Computed values

When TcSn15Ge8Si7Te [P1] is calculated with r2SCAN, the mass density is 5.12 g/cm^3, the energy above the lowest-energy combination of other phases is 242 meV per atom, the cohesive energy (E_coh) is 3.61 eV/atom and the Fermi-level density of states is 0.04 per eV per atom.
We ran r2SCAN on LiWP [Pmmn] and found that its formation energy from the elements is -0.45 eV/atom.